Task: estimate the r2SCAN meta-GGA result for Ir2Si (Pnma) (at 600 K) (remark: metallic, and in good metals electrons carry most of the heat; by r2SCAN, their part is 16 W/(m K) at 300 K; the lattice part leaves out scattering by electrons, so may be too high).
Answer: lattice contribution to the thermal conductivity 2.8 W/(m·K), κ<sub>L</sub> (isotopically pure) 2.9 W/(m·K), κ<sub>L</sub> at 100 nm grain size 2.4 W/(m·K), lattice thermal diffusivity 0.95 mm²/s, C<sub>V</sub> per unit volume 3.01 MJ/(m³ K) and mode-heat-capacity-weighted average anharmonic linewidth as a percentage of frequency 3.4

Q: What does PBEsol + SOC give for ordered Ta<sub>0.8</sub>Nb<sub>0.2</sub> (I4/m, No. 87)?
A: The plasma frequency along the a axis is 7.3 eV and the c-axis plasma frequency is 8.1 eV.

Q: What does r2SCAN meta-GGA give for Cu<sub>2</sub>Mg<sub>2</sub>P<sub>4</sub>Sr<sub>3</sub> (P-3m1, No. 164) (T/K = 600)?
A: The lattice contribution to the thermal conductivity is 2.1 W/(m·K), the κ<sub>L</sub> (isotopically pure) is 2.1 W/(m·K), the κ<sub>L</sub> at 100 nm grain size is 1.7 W/(m·K), the lattice thermal diffusivity is 1.1 mm²/s, the C<sub>V</sub> per unit volume is 1.86 MJ/(m³ K) and the mode-heat-capacity-weighted average anharmonic linewidth as a percentage of frequency is 3.5.

Task: estimate the r2SCAN meta-GGA result for MgS<sub>2</sub> (Pa-3, No. 205).
Answer: wavenumber ν̃ of the most intense IR line 291 1/cm, integrated molar absorption coefficient of the strongest IR band 444 km/mol, total infrared intensity 877 km/mol and maximum polar LO phonon wavenumber 360 1/cm

Task: estimate the r²SCAN+U result for 4H-BaMn<sub>2</sub>O<sub>6</sub>Sr (T/K = 300).
Answer: κ<sub>L</sub> along a 4.6 W/(m·K), lattice contribution to the b-axis thermal conductivity 4.6 W/(m·K) and κ<sub>L</sub> along c 5.0 W/(m·K)

Q: What does r2SCAN meta-GGA give for Sr3MgGeN4 (Pnna)?
A: The minimum Ge–N interatomic distance is 1.90 Å, the minimum Mg–N interatomic distance is 2.08 Å and the minimum Sr–N interatomic distance is 2.59 Å.

Q: What does r²SCAN + SOC give for holes in Ga<sub>4</sub>S<sub>7</sub>Sn (Pc, No. 7)?
A: The S (600 K, doping 1e+18 cm⁻³) is 682 μV K⁻¹, the S (600 K, doping 1e+19 cm⁻³) is 484 μV K⁻¹, the S (600 K, doping 1e+20 cm⁻³) is 288 μV K⁻¹ and the S (600 K, doping 1e+21 cm⁻³) is 105 μV K⁻¹.

Q: What does r2SCAN meta-GGA give for Cu<sub>6</sub>Se<sub>8</sub>SnW (F-43m, No. 216)?
A: The Fröhlich α (electrons) is 0.116, the electron polaron binding energy is 2.5 meV, the conduction-band polaron mass is 0.11 m₀, the hole Fröhlich coupling constant is 0.325, the polaronic binding energy of a hole is 7.1 meV and the hole polaron effective mass is 1.1 m₀.